Computed values

MACE-MPA-0 (machine-learned potential) gives V3WSi8 (space group Immm) a lowest ω_opt(Γ) (< 0 if imaginary) of 138.5 cm^-1.